Calculated properties

crystal & symmetry & system & method & result \\
\hline
Rh₂NiZn₄ & I4/mmm, No. 139 & Au atom occupying a Zn lattice site, sublattice concentration 1/16 & r²SCAN & DOS within ~0.4 eV of E_F 0.305 states/eV per atom \\
Ni₆CuIn₅ & P6̄m2, No. 187 & - & HSE06 & DOS within ~0.4 eV of E_F 0.314 states/eV per atom \\
Y₆SbTe₃S₂ & C2/m, No. 12 & - & vdW-DF3-opt2 & DOS within ~0.4 eV of E_F 0.434 states/eV per atom \\
Ag₄Zn & C2/m, No. 12 & - & vdW-DF2 & DOS within ~0.4 eV of E_F 0.262 states/eV per atom \\
ordered Ta₀.₅Nb₀.₅Ru₃ & I4/mmm, No. 139 & neutral vacancy on the Ta sublattice, 32-atom host supercell & r2SCAN+SOC & DOS within ~0.4 eV of E_F 1.112 states/eV per atom \\
B₄NP₂As & Cm, No. 8 & Si atom occupying a B lattice site (next to 3 As and 1 P), sublattice concentration 1/16 & PBEsol & DOS within ~0.4 eV of E_F 0.123 states/eV per atom \\
V5W11 & P4/mmm & - & r²SCAN & DOS within ~0.4 eV of E_F 0.492 states/eV per atom \\
Co2FeAl & Fm-3m & Cd substituting for Al, 1 in 8 & TASK & DOS within ~0.4 eV of E_F 0.484 states/eV per atom; spin polarization around the Fermi energy -34.80 %; maximum atom-resolved spin moment 3.068 μB \\
CrPt₆Cu & Fm3̄m, No. 225 & neutral vacancy on the Cu sublattice, 32-atom host supercell & BEEF-vdW & DOS within ~0.4 eV of E_F 1.174 states/eV per atom; spin polarization around the Fermi energy 16.86 %; maximum atom-resolved spin moment 2.881 μB \\
VCr2AlB4 & Pmmm & W substituting for Cr, 1 in 8 & r2SCAN+SOC & DOS within ~0.4 eV of E_F 0.356 states/eV per atom \\
Ta₂PdS₆ & C2/m, No. 12 & - & r2SCAN+rVV10 & DOS within ~0.4 eV of E_F 0.098 states/eV per atom \\
TiAu₄ & C2/m, No. 12 & - & BEEF-vdW & DOS within ~0.4 eV of E_F 0.768 states/eV per atom \\